Simulation summary

At the PBEsol level, the Al1 K1 O6 Ti2 (110) surface [Amm2] (6.4 Å slab) shows a surface formation energy of 1.1 J/m².
At the PBE level, the zinc-blende CdTe (110) surface (11.7 Å slab) shows an average nearest-neighbor distance of 2.826 Å, a vertical distance between the film's topmost and bottommost nuclei of 9.780 Å and a minimum nearest-neighbour distance of 2.803 Å.
According to PET-OMat-S (machine-learned potential), a neutral tantalum-on-aluminum antisite defect (TaAl) (next to 8 Al, 3 Nb and 1 Ta) in Al6 Nb1 Ta1 [C2/m] (supercell size: 24 atoms, reference: pure elements) has an E_form of 1.4 eV.
At the PBE+D3(BJ) level, Ga1 Li1 S2 [R3m] shows a theoretical maximum gap around the Fermi energy of 0.729 eV and a theoretical electronic gap between occupied and empty levels of 0.729 eV. As measured, Ga1 Li1 S2 (Pna21) has a band gap of 4.15 eV.
At the PBE level, Al3 Ga1 Li4 O8 [C2] shows a ρ_calc of 2.905 g/cm^3, an average nearest-neighbor distance of 1.826 Å, a unit-cell edge length a of 7.422 Å, a lattice parameter b of 7.452 Å, a cell parameter along the c axis of 6.333 Å and a conventional unit-cell parameter β of 90.17 degrees.
According to r2SCAN, CSn7 [P-43m] has a unit-cell edge length a of 6.196 Å, a ρ_calc of 5.886 g/cm^3, an average nearest-neighbor distance of 2.507 Å and an average distance from C to its 4 nearest neighbors of 2.316 Å.
At the r2SCAN+D3(BJ)-ATM level, InGa3SeS3 [P3m1] shows a theoretical maximum gap around the Fermi energy of 1.683 eV and a theoretical electronic gap between occupied and empty levels of 1.683 eV.
At the PBE level, a (001) slab of galena (PbS) [Fm-3m] (6.0 Å slab) shows a theoretical smallest valence-to-conduction band gap at the same k-point of 1.664 eV. Measurements on bulk PbS (rocksalt, Fm-3m) find a smallest direct gap of 0.41 eV (300 K, direct).